Task: estimate the G0W0@ωB97X-D3(BJ)//ωB97X-D3(BJ) result for gaseous SF6 (name: sulfur hexafluoride) (remark: not checked against measurements).
Answer: ionisation energy of occupied level 5, counted from the highest, degenerate levels grouped 22.5 eV, ionisation energy of occupied level 6, counted from the highest, degenerate levels grouped 26.7 eV, ionisation energy of occupied level 7, counted from the highest, degenerate levels grouped 38.8 eV and ionisation energy of occupied level 8, counted from the highest, degenerate levels grouped 40.0 eV